First-principles data

At the OFR2 level, Zn_Ni (10-fold site) in VNi₅In [P4/mmm] (1/20 substitution) shows a density of states within about 0.4 eV of the Fermi level of 0.763 states/eV per atom. According to TASK, Cd_Ga in Sc₃Rh₄Ga [R-3m] (1/4 substitution) has a density of states within about 0.4 eV of the Fermi level of 0.277 states/eV per atom. At the r2SCAN level, a neutral Zr vacancy (site 3 of 4) in HfZr4NbN6 [P3m1] (36-atom cell) shows a density of states within about 0.4 eV of the Fermi level of 0.278 states/eV per atom. According to HSE06, Au_Fe (next to 7 Al and 3 Fe) in LaFe₅Al₇ [C2] (1/10 substitution) has a density of states within about 0.4 eV of the Fermi level of 0.283 states/eV per atom, a spin polarisation near the Fermi level of -22.82 %, a net spin moment of the cell of 22.66 μB and a largest spin moment on one atom of 2.969 μB. According to v2-sregTM, Fe_Ru in Mo₂RuAl₅ [P4/mmm] (1/4 substitution) has a density of states within about 0.4 eV of the Fermi level of 0.618 states/eV per atom, a spin polarisation near the Fermi level of -2.19 % and a largest spin moment on one atom of 2.224 μB. At the PBEsol level, HfTi3W4As8 [Cm] shows a density of states within about 0.4 eV of the Fermi level of 0.429 states/eV per atom and an energy of mixing from TiWAs2 and HfWAs2 in the Pmc21 structure of 6.893 meV/atom. According to r2SCAN, a neutral Pd-on-Au antisite in Pd9Au2Zn [P4/mmm] (24-atom cell) has a density of states within about 0.4 eV of the Fermi level of 1.116 states/eV per atom. According to HSE06, a neutral Mo vacancy in Ta3Mo [Immm] (36-atom cell) has a density of states within about 0.4 eV of the Fermi level of 0.773 states/eV per atom.